Simulation summary

Calculations on CaMgSe4Zn2 (Amm2) with DFT-PBEsol yield a formation energy from the elements of -0.99 eV/atom.

With DFT-HSE06, we obtain for N4Ta3W (C2) a formation energy from the elements of -0.94 eV/atom.

With DFT-PBEsol, we obtain for the (10-10) face of AlLaPt4Zn2 (R-3m) (6.2 Å film) a work function of 4.16 eV.

Calculations on Ge4HfNi2Zr (P4mm) with DFT (LDA) yield a density of states N(E) averaged over approximately EF ± 0.4 eV of 0.630 states/eV per atom.

Calculations on a neutral H interstitial in Ti10CuSb5 (C2) (32-atom cell) with DFT-PBEsol yield a density of states N(E) averaged over approximately EF ± 0.4 eV of 0.910 states/eV per atom.

With DFT-r2SCAN, we obtain for the (100) surface of Ni3CuAl2 (Cmmm) (6.9 Å film) a density of states N(E) averaged over approximately EF ± 0.2 eV of 0.662 states/eV per atom.

With DFT-r2SCAN, we obtain for a neutral Mn vacancy in MnNi5Pt2 (Pmmm) (32-atom cell) a density of states N(E) averaged over approximately EF ± 0.4 eV of 0.908 states/eV per atom, a spin polarization P close to the Fermi level of -59.70 %, a net magnetic moment of the simulation cell (spin only) of 30.7 μ_B and a largest local spin magnetic moment μ_spin of 3.835 μ_B.

Calculations on TaRh4Al5 (P4/mmm) with DFT-r2SCAN yield a density of states N(E) averaged over approximately EF ± 0.4 eV of 0.304 states/eV per atom.

With DFT-PBEsol, we obtain for a thin film exposing the (100) face of AuCaGa (about 8 Å thick (on the ordered crystal's own axes), with Sr for the outermost Ca) an avg. NN distance rNN of 2.747 Å, a distance between the outermost atomic planes of 7.162 Å and a distance from a substituted site to the nearest host atom in the film of 3.160 Å.

With DFT-r2SCAN, we obtain for LaRhGa (P63/mmc) a mean atomic volume of 22.3 A^3/atom.

With SCAN+rVV10, we obtain for a neutral Al-on-Ga antisite in AlFe2Ga (Fm-3m) (32-atom cell) (remark: doubtful: the cells may be in different spin or electronic states, so their differences needn't come from the stated change) a density of states N(E) averaged over approximately EF ± 0.4 eV of 0.549 states/eV per atom, a spin polarization P close to the Fermi level of -41.00 %, a net magnetic moment of the simulation cell (spin only) of 11.21 μ_B and a largest local spin magnetic moment μ_spin of 1.645 μ_B.

With DFT-r2SCAN, we obtain for a neutral Lu vacancy in AlLuPt (Pnma) (24-atom cell) a density of states N(E) averaged over approximately EF ± 0.4 eV of 0.424 states/eV per atom.

Calculations on Ti substituting for Mg in MgBi2O6 (P42/mnm) (1 in 4) with DFT-r2SCAN yield a substitutional energy of -2.79 eV.

Calculations on a neutral Cd vacancy (site 2 of 3) in Cd3HgS7Zn3 (R3m) (42-atom cell) with HISS (remark: doubtful: the moment doesn't fit the electron count, so bands are partly filled on this k-mesh) yield a theoretical maximum gap around the Fermi energy of 1.843 eV, a theoretical electronic gap between occupied and empty levels of 0.000 eV, a net magnetic moment of the simulation cell (spin only) of 1 μ_B and a largest local spin magnetic moment μ_spin of 0.536 μ_B.

With DFT-HSE06, we obtain for a neutral Sb-on-Al antisite (site 5 of 5) in Al5InSb6 (Pm) (24-atom cell) a theoretical electronic gap between occupied and empty levels of 0.000 eV.

With vdW-DF3-opt1, we obtain for a (100) film of CaMg2Cu4 (about 8 Å thick (on the ordered crystal's own axes), with Au for the outermost Cu) (remark: doubtful) a density of states N(E) averaged over approximately EF ± 0.2 eV of 0.320 states/eV per atom.

With r²SCAN+D4, we obtain for a neutral O vacancy (next to 1 Al) in AlLuMgO4 (R3m) (28-atom cell) a theoretical maximum gap around the Fermi energy of 2.195 eV and a theoretical electronic gap between occupied and empty levels of 2.195 eV.

With DFT-r2SCAN, we obtain for Mo5Nb2Ta (Fmmm) a theoretical VBM–CBM gap of 0.00 eV.

Calculations on the (100) face of AlO3Sc perovskite (Pnma) (10.4 Å film) with DFT (LDA) (remark: doubtful: it includes the strain energy of another functional's geometry) yield a surface energy per unit area of 2.01 J/m².

Calculations on Sc6CoAg2 (Amm2) with BEEF-vdW yield a density of states N(E) averaged over approximately EF ± 0.4 eV of 1.480 states/eV per atom.

Calculations on Ag3KSSe3Zr (R3m) with DFT-HSE06 yield an alloy formation enthalpy from the P-43m parent compounds KAg3ZrSe4 and KAg3ZrS4 of -2.828 meV per atom.

With MS-B86bl, we obtain for O-site Br (1-fold site) in alpha-O5V2 (1 in 20) a net magnetic moment of the simulation cell (spin only) of 1 μ_B and a largest local spin magnetic moment μ_spin of 0.374 μ_B.

Calculations on a neutral Ca vacancy (next to 4 Ca and 11 Ga) in Ca3Ga5 (P2_1/m) (32-atom cell) with DFT-r2SCAN yield an average outward relaxation of the first-neighbor shell around the defect of -0.036 Å and a greatest distance moved by any host atom of 0.128 Å.

With HISS, we obtain for the (100) surface of BeHg2Te3 (Cmc21) (19.6 Å film) (remark: doubtful: it includes the strain energy of another functional's geometry) a surface energy per unit area of 0.16 J/m².

Calculations on Ba2F2Fe2OSe2 (I4/mmm) with DFT-HSE06 yield a density of states N(E) averaged over approximately EF ± 0.4 eV of 0.000 states/eV per atom and a largest local spin magnetic moment μ_spin of 3.527 μ_B.

Calculations on the (110) surface of CdPo (F-43m) (9.5 Å film) with PET-MAD-S 1.6 (machine-learned potential) yield a surface energy per unit area of 0.28 J/m².

Calculations on Sb-site Hg in Sb2SnTe4 (R-3m) (1 in 8) with DFT (LDA) (remark: doubtful: it includes the strain energy of another functional's geometry) yield a substitutional energy of 0.22 eV.

With DFT-PBEsol, we obtain for a neutral Ti-on-Ir antisite in Ga3Ir2Ti3 (P-62m) (24-atom cell, from the pure elements) an E_form of 2.59 eV.

Calculations on Ni-site Cd in NiO6Ta2 (P4_2/mnm) (1 in 4) with PBEsol+DMFT yield a largest long-lived d-shell local moment in the paramagnetic state of 1.868 μ_B and a largest instantaneous d-shell moment m_inst of 1.907 μ_B.

With r²SCAN+rVV10, we obtain for the (100) face of LaNNi2Sb (Cmcm) (3.8 Å film) a density of states N(E) averaged over approximately EF ± 0.2 eV of 0.556 states/eV per atom.

With DFT-PBEsol, we obtain for a neutral Li vacancy (next to 3 Li and 3 N) in Cl3Li6N (P-3m1) (40-atom cell) an average outward relaxation of the first-neighbor shell around the defect of -0.216 Å and a greatest distance moved by any host atom of 0.550 Å.

Calculations on a neutral P-on-Ga antisite (site 1 of 2) in Ga6InP7 (R3) (28-atom cell) with DFT-PBEsol yield a theoretical maximum gap around the Fermi energy of 0.706 eV and a theoretical electronic gap between occupied and empty levels of 0.271 eV.